Computed values

r2SCAN run on (11-26)-oriented Sr4Ti3GeO12 surface [R-3m, no. 166] finished: ionization energy = 5.96 eV
r2SCAN run on MnRh2Ga2Al2 [R-3m, no. 166] finished: E_compound − E_competing phases = 69 meV per atom, E_coh per atom = 4.53 eV/atom, total DOS at the Fermi energy = 0.31 per eV per atom
r2SCAN run on (100)-oriented Sr3HgSnS4F4 surface [C2221, no. 20] finished: ionization energy = 6.25 eV
r2SCAN run on Ni4GaSi7 [Cm, no. 8] finished: bulk modulus K = 164 GPa
HSE06 run on Al2Mo3N6 [P6322, no. 182] finished: calculated band-gap energy = 1.06 eV
r2SCAN run on Fe3O3(AsO4) [R3m, no. 160] finished: ρ = 4.45 g/cm³, E_compound − E_competing phases = 20 meV per atom, E_coh per atom = 4.88 eV/atom
r2SCAN+rVV10 run on (10-12)-oriented BSF surface [P3c1, no. 158] (remark: may be polar) finished: surface formation energy = 0.41 J m-2
r2SCAN run on Ni2Sn5 [I4/mmm, no. 139] finished: G = 34 GPa, elastic modulus (E) = 89 GPa